hydrogenated amorphous silicon carbonitride (SiCN:H) with 39% H (modelled as Si36N22C28H54), reaction Si-H + H2O → Si-OH + H2 of one molecule with one Si-H bond, at one 1.5 Å bond picked as typical, with the attacked Si bonded to 1 H, 1 N and 2 C, and the leaving H to 1 Si, at the transition state; r2SCAN+rVV10 (remark: the glass is a bond-switching model); ν_imag (rest of the glass frozen) 1092 1/cm; internuclear distance r between the attacked silicon and the leaving hydrogen 1.77 Å; separation between the Si under attack and the incoming molecule's O 1.95 Å; O–H distance (O from the molecule, H the transferred atom) 1.29 Å; H···H separation (leaving atom to transferred atom) 0.96 Å
low-k organosilicate glass (SiCOH) with a 2:3 CH3:Si ratio (Si₂₇C₁₈O₄₅H₅₄ supercell), reaction Si-O + CH3OH → Si-OCH3 + H-O of one molecule with one Si-O bond, TS structure for a 1.62 Å scissile bond chosen as representative, where the attacked silicon has 4 O ligands and the leaving oxygen binds 2 Si at 139° to the bond; r2SCAN+rVV10 (remark: the glass is a bond-switching model); ν_imag (rest of the glass frozen) 697 1/cm; internuclear distance r between the attacked silicon and the leaving oxygen 1.95 Å; separation between the Si under attack and the incoming molecule's O 1.81 Å; O–H distance (O from the molecule, H the transferred atom) 1.20 Å; d(O_leaving–H_transferred) 1.20 Å
Si₂N₂O (amorphous), reaction Si-N + H2 → Si-H + H-N of one molecule with one Si-N bond, at one 1.69 Å bond picked as typical, with the attacked Si bonded to 1 O and 3 N, and the leaving N to 3 Si at angles of 90° and 156° to the bond, at the transition state; r2SCAN+rVV10 (remark: a learned potential made the glass; the attacked bond doesn't fully break); ν_imag (rest of the glass frozen) 941 1/cm; internuclear distance r between the attacked silicon and the leaving nitrogen 1.83 Å; distance of the molecule's attacking hydrogen atom from the attacked silicon atom 1.70 Å; d(H_attacking–H_transferred) 1.16 Å; d(N_leaving–H_transferred) 1.19 Å
a-SiC:H with 42 at.% H (modeled as Si₄₀C₄₄H₆₀), reaction Si-H + H2O → Si-OH + H2 of one molecule with one Si-H bond, at one 1.49 Å bond picked for a low transition state, with the attacked Si bonded to H at 1.49, C at 1.86, C at 1.90 and C at 1.92 Å, and the leaving H to 1 Si, at the transition state; r2SCAN+rVV10 (remark: the glass is a bond-switching model); ν_imag (rest of the glass frozen) 875 1/cm; internuclear distance r between the attacked silicon and the leaving hydrogen 1.80 Å; separation between the Si under attack and the incoming molecule's O 1.86 Å; O–H distance (O from the molecule, H the transferred atom) 1.08 Å; H···H separation (leaving atom to transferred atom) 1.24 Å
boron-doped amorphous silica (4 B per 15 Si, Si₃₀B₈O₇₂ supercell), reaction B-O + H2O → B-OH + H-O of one molecule with one B-O bond, at one 1.37 Å bond picked for a low product, with the attacked B bonded to 3 O, and the leaving O to 2 B at an angle of 130° to the bond, at the transition state; r2SCAN+rVV10 (remark: the glass is a bond-switching model); ν_imag (rest of the glass frozen) 1100 1/cm; internuclear distance r between the attacked boron and the leaving oxygen 1.65 Å; separation between the B under attack and the incoming molecule's O 1.54 Å; O–H distance (O from the molecule, H the transferred atom) 1.26 Å; d(O_leaving–H_transferred) 1.19 Å
a-SiN:H with 20 at.% H (Si₄₄N₆₂H₂₆ model), reaction Si-N + H2O → Si-OH + H-N of one molecule with one Si-N bond, at the transition state for one representative 1.76 Å Si–N bond, attacked Si coordinated by 4 N, leaving N by 3 Si at 120° and 122° to that bond; r2SCAN+rVV10 (remark: the glass is a bond-switching model; the attacked bond doesn't fully break); ν_imag (rest of the glass frozen) 304 1/cm; internuclear distance r between the attacked silicon and the leaving nitrogen 1.93 Å; separation between the Si under attack and the incoming molecule's O 1.95 Å; O–H distance (O from the molecule, H the transferred atom) 1.34 Å; d(N_leaving–H_transferred) 1.16 Å
amorphous SiBCN (hydrogen content 8 at.%, cell composition Si₂₈B₂₄N₅₄C₈H₁₀), reaction B-C + NH3 → B-NH2 + H-C of one molecule with one B-C bond, at one 1.64 Å bond picked for a low transition state and for a low product, with the attacked B bonded to 1 N and 2 C, and the leaving C to 2 B and 2 Si at angles of 91°, 117° and 121° to the bond, at the transition state; r2SCAN+rVV10 (remark: the glass is a bond-switching model); ν_imag (rest of the glass frozen) 1004 1/cm; internuclear distance r between the attacked boron and the leaving carbon 2.79 Å; separation between the B under attack and the incoming molecule's N 1.48 Å; N–H distance (N from the molecule, H the transferred atom) 1.21 Å; d(C_leaving–H_transferred) 1.71 Å